Computed values

| crystal | symmetry | case | measured | functional | remark | result |
|---|---|---|---|---|---|---|
| LaLuO3 | - | (11-20) film, slab thickness of about 8 Å, indexed in the ordered cell, La atoms nearest the surface replaced with Al | - | SCAN | - | calculated band gap 4.2 eV |
| Ca4Al6O13 | I-43m | substitutional N on the O site (N_O) (3-fold site), doped with 3.85% nitrogen | - | PBE0@PBE | doubtful | calculated widest gap in the density of states around EF 3.969 eV |
| InGa5P5As | P3m1 | substitutional Ti on the Ga site (Ti_Ga) (site 4 of 5), doped with 20% titanium | - | DFT-PBE | - | lattice parameter along the a axis 3.966 Å; cell parameter along the c axis 19.79 Å; doped-site bond distance d_avg, averaged over the 4 nearest neighbours 2.470 Å; ΔV/V (per-atom volumes) 1.034 % |
| Co3Si2 | P-6m2 | (11-20)-oriented surface, 3.8 Å thick film | - | DFT-PBEsol | - | near-Fermi-level density of states (DOS, window half-width ≈ 0.2 eV) 1.042 states/eV per atom; spin polarization near EF -30.20 %; maximum local spin moment 0.687 μB |
| C40 NbSi2 | P6_422 | (0001)-oriented surface, 4.4 Å thick film | NbSi2 (P6222): work function = 4.18 eV (298 K) | vdW-DF-C09 | - | workfunction 4.3 eV |
| TiReSi | P-62m | (10-10)-oriented surface, 13.8 Å thick film | - | DFT (r2SCAN) | - | near-Fermi-level density of states (DOS, window half-width ≈ 0.2 eV) 0.542 states/eV per atom |
| RuCoAl2 | Fm-3m | substitutional Zn on the Ru site (Zn_Ru), 1 out of 8 | - | DFT (r2SCAN) | doubtful | substitution energy E_sub 1.1 eV |
| AuAg9In2 | Cmmm | - | - | rSCAN | doubtful: it includes the strain energy of another functional's geometry | E_f -0.1 eV atom⁻¹ |
| Na2ZnHgAs2 | P-4m2 | - | - | DFT-PBE | - | volume per atom 23 Å^3/atom |
| NbAs2 | C2/m | (110)-oriented surface, 9.3 Å thick film | - | DFT-PBEsol | - | average nearest-neighbor distance ⟨dNN⟩ 2.582 Å; vertical distance between the film's topmost and bottommost nuclei 8.432 Å; closest atom–atom distance 2.435 Å |
| Zn2HfSnO6 | R3 | - | - | DFT-PBEsol | - | shear modulus (VRH average) 78.82 GPa; modulus of elasticity (Hill average) 207.0 GPa; C11 313.7 GPa; C12 148.3 GPa; C13 125.3 GPa; C33 252.8 GPa |
| NiCuAl | P3m1 | neutral antisite Al on the Ni sublattice (Al_Ni), vs. pure elements, 27 atoms/cell | - | DFT-PBE | - | E_f -0.5 eV |
| chalcopyrite CdSnP2 | - | (110)-oriented surface, 4.2 Å thick film | - | DFT (r2SCAN) | - | γ_surf 0.6 J m-2 |
| InN | - | (110) film, approx. thickness 11 Å, Ga instead of the outermost In | - | DFT-PBE | - | calculated band gap 0.4 eV |
| CsCl-type CoSi | Pm-3m | (110) surface, 7.8 Å film | - | DFT-PBEsol | - | near-Fermi-level density of states (DOS, window half-width ≈ 0.2 eV) 0.678 states/eV per atom; spin polarization near EF 1.62 %; maximum local spin moment 0.255 μB |
| RhCuAl4 | I422 | - | - | PET-OMAD-S (machine-learned potential) | without LO-TO splitting | highest optical phonon frequency at Γ 345 1/cm |
| MgZnInAl3O8 | Cm | - | - | MACE-MPA-0 (machine-learned potential) | - | bulk modulus B0 172 GPa |
| Mo5As4 | I4/m | - | - | DFT-PBE | - | near-Fermi-level density of states (DOS, window half-width ≈ 0.2 eV) 0.471 states/eV per atom |
| Hf3Se5S | P31m | sheet, 2L | - | r²SCAN+D3(BJ) | - | average nearest-neighbor distance ⟨dNN⟩ 2.605 Å; thickness between the outermost atoms 9.329 Å; average interlayer distance d 6.197 Å |
| LaY3O6 | P3m1 | - | - | DFT-PBE | doubtful: it includes the strain energy of another functional's geometry | E_f -3.5 eV atom⁻¹ |
| BAs | P3m1 | sheet, number of layers: 1 | - | DFT (LDA) | - | electron affinity (EA) 4.3 eV |
| Zn5S4Te | I-4m2 | - | - | DFT-PBEsol | - | calculated smallest valence-to-conduction band gap at the same k-point 1.149 eV |
| GaAlO3 | Cc | neutral Ga self-interstitial (Ga_i), 30 atoms per supercell | - | DFT (r2SCAN) | - | max. displacement of host atoms 0.165 Å |
| Li2MgPb | P63/mmc | (0001) surface, 4.3 Å film | - | RPBE | - | calculated band gap 0.2 eV |